Q: What does DFT-r2SCAN give for the substitutional Ta-Ta pair on Cu sites in Cu (Fm-3m) (108-site supercell, pair separation 3.57 Å, lattice-site separation 3.57 Å, 4 common host neighbors)?
A: The change in the relaxation volume on pairing is 0.2 Å³, the largest displacement of a host atom is 0.10 Å, the Bader charge of Ta is 1.19 e, the shortest Ta-Cu distance is 2.59 Å and the displacement of Ta off the lattice site is 0.00 Å.

Task: estimate the DFT-r2SCAN result for the Mg_Ru-C_i pair in Ru (P6_3/mmc) (separated by 3.29 Å, 3 host atoms adjacent to both, 6 Ru around C, 96-site supercell).
Answer: change in the relaxation volume on pairing -0.3 Å³, largest displacement of a host atom 0.12 Å, Bader charge of Mg 1.54 e, shortest Mg-Ru distance 2.67 Å, displacement of Mg off the lattice site 0.02 Å and Bader charge of C -0.85 e